Simulation summary

RbHoS$_2$ (rubidium holmium sulfide) in R-3m, valence-band holes
functional: HSE06
Seebeck coefficient at 300 K (doping 1e+18 per cm³): 564 μV/K
Seebeck coefficient at 300 K (doping 1e+19 per cm³): 367 μV/K
Seebeck coefficient at 300 K (doping 1e+20 per cm³): 182 μV/K
Seebeck coefficient at 300 K (doping 1e+21 per cm³): 41 μV/K

Ca$_3$SiN$_3$F in C2/c, negative charge carriers (e⁻)
functional: HSE06 + spin-orbit coupling
Seebeck coefficient at 300 K (doping 1e+18 per cm³): -399 μV/K
Seebeck coefficient at 300 K (doping 1e+19 per cm³): -209 μV/K
Seebeck coefficient at 300 K (doping 1e+20 per cm³): -64 μV/K